Q: What does r²SCAN0 give for K$_{2}$LiAlF$_{6}$ (No. 186)?
A: The computed band gap is 11.42 eV.